Calculated properties

[r²SCAN] O5TiV2 (space group C2/c): calculated band gap = 0.44 eV